DFT results

r2SCAN gives Mg2WO5 [Cmcm] a lattice constant a of 3.803 Å, a lattice constant b of 10.06 Å, a lattice constant c of 10.01 Å, a density of 5.419 g/cm³ and a mean distance to the nearest neighbour of 1.926 Å. When Mg2WO5 (monoclinic) is measured, the density is 5.6 g/cm³. PBEsol predicts that BaPbF6 [R-3m] (on the lattice of BaSnF6) has a static dielectric constant of 9.7. r2SCAN predicts that monoclinic copper germanium sulfide (-1.5% biaxial strain in the (001) plane) has a longest distance from Ge to its first shell of neighbours of 2.357 Å and a strain normal to the (001) plane of 1.047 %. HSE06 gives CaMn2Sb2 [P21/m] a calculated band gap of 0.00 eV. EAM (force field) predicts that W5TaAl2 [P-4m2] (remark: without LO-TO splitting) has a highest zone-center phonon of 286 cm⁻¹. B3LYP gives K2Li2TiSe4 [C222] (+0.75% shear strain between [100] and [001]) a calculated smallest direct gap of 3.076 eV. HSE06 gives FePtNi2 [P4/mmm] a lowest optical phonon at the zone centre (negative if imaginary) of 155.4 cm⁻¹. PBEsol predicts that Y5InN6 [P2/m] (+2.4% biaxial strain in the (010) plane) (remark: without LO-TO splitting) has a highest zone-center phonon of 544 cm⁻¹. evGW0@r2SCAN gives Na4Au2PAs [Amm2] a calculated smallest direct gap of 0.677 eV. PET-OMat-S (machine-learned potential) predicts that ThTlInF6 [P-6] (+3% biaxial strain in the (0001) plane) has a volume of 18.9 Å³ per atom. r2SCAN+D3(BJ) gives Y6MoO12 [R-3] (+3% uniaxial strain along [11-20], other dimensions held) a mean electronic relative permittivity of 4.434 and a long-wavelength refractive index (mean over directions) of 2.106. PET-OMat-S (machine-learned potential) predicts that PdAuIn2 [Fm-3m] (remark: without LO-TO splitting) has a highest zone-center phonon of 122 cm⁻¹. LDA gives SbSeCl [C2/m] (+1% biaxial strain in the (100) plane) a calculated smallest direct gap of 1.191 eV. r2SCAN predicts that Pb2Ge3C [Cm] has a shortest distance from Ge to its first shell of neighbours of 1.966 Å and a longest distance from Ge to its first shell of neighbours of 2.756 Å. r2SCAN+D3(BJ) gives Si4GeC3 [P-43m] (+1.6% biaxial strain in the (001) plane) a density of states within about 0.2 eV of the Fermi level of 0.120 states/eV per atom, an energy relative to the unstrained cell of 6.265 meV/atom and a mean in-plane stress, positive in tension of 4.953 GPa. HSE06 gives Cd3Zn2Al [Cmmm] a volume of 19.7 Å³ per atom. PBEsol predicts that PdAuCuZn [Pmmm] (remark: without LO-TO splitting) has a highest zone-center phonon of 212 cm⁻¹. PBEsol predicts that CaMgC4 [Cmmm] has a hole mass (harmonic mean over directions) of 1.306 m_e. PBEsol gives Hg2BeSeTe2 [Imm2] (at 3 GPa) a volume of 26.5 Å³ per atom. r2SCAN predicts that RbLiBr2 [Immm] (at 1.5 GPa) has a longest distance from Br to its first shell of neighbours of 2.514 Å and a change in volume of -7.161 %. B3PW91 gives Mg3Pb2HgS6 [P3m1] (on the lattice of Mg3Cd2HgS6) a calculated smallest direct gap of 2.435 eV. r2SCAN gives CoBiTe [Pmn2_1] (remark: without LO-TO splitting) a highest zone-center phonon of 236 cm⁻¹. PBEsol0 gives GaBNP [Pmc2_1] a calculated band gap of 1.99 eV. PET-OMAD-S (machine-learned potential) predicts that alpha-cadmium sulfate [Pmn2_1] (remark: without LO-TO splitting) has a highest zone-center phonon of 1107 cm⁻¹.